DFT results

At the r2SCAN, for the best-conducting or the mean polarisation level, Pd2Ta (space group #71) (remark: above a zero of ε1 at 1.77 eV that is too damped to count) shows an energy of the lowest plasmon for the best-conducting or the mean polarisation of 10.47 eV.
According to r2SCAN, for the best-conducting or the mean polarisation, PtPdMgLu (space group #216) has an energy of the lowest plasmon for the best-conducting or the mean polarisation of 12.31 eV.
At the r2SCAN, for the best-conducting or the mean polarisation level, NbO2 (niobium dioxide) (space group #141) shows an energy of the lowest plasmon for the best-conducting or the mean polarisation of 2.66 eV.
At the PBEsol, for the best-conducting or the mean polarisation level, Tl2BaSb (space group #123) (wavelength: 633, thickness: 10) shows an energy of the lowest plasmon for the best-conducting or the mean polarisation of 10.35 eV.
According to PBEsol, for the best-conducting or the mean polarisation, Ti3CSb (space group #63) (wavelength: 633, thickness: 10) has an energy of the lowest plasmon for the best-conducting or the mean polarisation of 18.43 eV.
According to r2SCAN+D4, for the best-conducting or the mean polarisation, HfSbTe (space group #129) has an energy of the lowest plasmon for the best-conducting or the mean polarisation of 17.76 eV.
According to r2SCAN, for the best-conducting or the mean polarisation, Hg3Y (space group #194) has an energy of the lowest plasmon for the best-conducting or the mean polarisation of 11.14 eV.
According to r2SCAN+rVV10, for the best-conducting or the mean polarisation, BiSb2 (space group #164) has an energy of the lowest plasmon for the best-conducting or the mean polarisation of 15.10 eV.
According to r2SCAN, for the best-conducting or the mean polarisation, NaCaAl4 (space group F-43m) has an energy of the lowest plasmon for the best-conducting or the mean polarisation of 13.03 eV.
According to PBEsol, for the best-conducting or the mean polarisation, BaMg3Al2 (space group P6/mmm) (wavelength: 250, thickness: 10) has an energy of the lowest plasmon for the best-conducting or the mean polarisation of 10.19 eV.
According to r2SCAN, for the best-conducting or the mean polarisation, Hg2K (space group #74) has an energy of the lowest plasmon for the best-conducting or the mean polarisation of 2.11 eV.
According to r2SCAN, for the best-conducting or the mean polarisation, Bi2ZnSr (space group #139) (remark: above a zero of ε1 at 1.56 eV that is too damped to count) has an energy of the lowest plasmon for the best-conducting or the mean polarisation of 12.46 eV.